Computed values

| Formula | Space group | Case | Method | Result |
|---|---|---|---|---|
| AgCo | P4/mmm | keeping the CoPt lattice | SCAN | magnetic moment 0.94 μB per atom |
| Zn3MgP2S | P4/mmm | - | LDA | V/N 18.0 Å^3/atom |
| Mg2SSe | P3m1 | - | PET-OMat-S (machine-learned potential) | formation energy per atom -1.33 eV per atom |
| ZnSn2O3 | C2/m | +2% isotropic strain within the (001) plane | PBEsol | E_strained − E_unstrained 5.900 meV atom⁻¹; average in-plane stress (tensile positive) 3.006 GPa |